Within MACE-MPA-0 (machine-learned potential), a two-dimensional (2D) nanosheet of AgBiPCl (+1% in-plane biaxial strain) is found to have an energy relative to the unstrained cell of 0.663 meV/atom and a mean in-plane stress, positive in tension of 0.310 N/m.
Within PBE, Y2Cl3 (C2/m) (+1.2% biaxial strain in the (001) plane) is found to have an energy relative to the unstrained cell of 0.294 meV/atom and a mean in-plane stress, positive in tension of 0.512 GPa.
HfWO5 (Pmm2) ((001)-plane biaxial strain: +1%) was studied in PBEsol, where its energy relative to the unstrained cell equals 3.701 meV/atom and its mean in-plane stress, positive in tension equals 4.498 GPa.
Zn2GeHfO6 (R3) (+1.6% biaxial strain in the (0001) plane) was studied in PET-OMat-S+D3(BJ) (machine-learned potential), where its energy relative to the unstrained cell equals 6.327 meV/atom and its mean in-plane stress, positive in tension equals 5.784 GPa.
ordered Si0.5Ge0.5 (Cc) ((010) plane strained biaxially by -3%, remaining dimensions unchanged) was studied in Tersoff (force field), where its energy relative to the unstrained cell equals 27.50 meV/atom and its mean in-plane stress, positive in tension equals -7.344 GPa.
Within PET-MAD-S 1.6 (machine-learned potential), baddeleyite titanium(IV) oxide ((100)-plane biaxial strain: +2%) (remark: doubtful) is found to have an energy relative to the unstrained cell of -10.24 meV/atom and a mean in-plane stress, positive in tension of -2.805 GPa.
cubic yttrium sesquioxide ((001)-plane biaxial strain: -2%) was studied in PET-OMAD-S (machine-learned potential), where its energy relative to the unstrained cell equals 8.047 meV/atom and its mean in-plane stress, positive in tension equals -4.440 GPa.
Within PET-OMat-S (machine-learned potential), ordered HgS0.5Se0.5 (P3m1) ((0001)-plane biaxial strain: -2.4%) is found to have an energy relative to the unstrained cell of 8.404 meV/atom and a mean in-plane stress, positive in tension of -1.936 GPa.
ordered Zr0.5Ti0.5N (P2/m) (uniaxial strain ∥ [001]: +1.2%) was studied in MACE-MPA-0 (machine-learned potential), where its energy relative to the unstrained cell equals 1.397 meV/atom and its uniaxial stress, positive in tension equals 3.417 GPa.
ordered AlP0.5As0.5 (R3m) ((0001)-plane biaxial strain: -1.5%) was studied in GFN1-xTB (tight binding), where its energy relative to the unstrained cell equals 4.605 meV/atom and its mean in-plane stress, positive in tension equals -2.342 GPa.
Within PET-MAD-S 1.6 (machine-learned potential), ordered W0.25Mo0.75 (R-3m) (uniaxial strain ∥ [1-100]: +2.4%) is found to have an energy relative to the unstrained cell of 7.235 meV/atom and a uniaxial stress, positive in tension of 5.989 GPa.
ordered Cd0.25Zn0.75S (Pm) ((100) plane strained biaxially by -2.4%, remaining dimensions unchanged) was studied in Stillinger-Weber (force field), where its energy relative to the unstrained cell equals 14.86 meV/atom and its mean in-plane stress, positive in tension equals -4.979 GPa.